Computed values

Q: What does r²SCAN+rVV10 give for AuAsSe [Cm]?
A: The layer thickness between outermost atomic planes is 1.89 Å, the centre-to-centre layer separation in the crystal is 3.90 Å and the minimum interatomic separation between neighbouring layers is 3.22 Å.

Task: estimate the r2SCAN result for the (311) surface of half-Heusler ErAuSn [F-43m] (ending in half a plane of Au over Er, from the bulk band edges) (remark: 4f levels left out).
Answer: VBM depth below vacuum 3.06 eV